[r²SCAN] (111) GdNaO48V16Zn6 surface (C2, #5): surface energy = 0.62 J m⁻²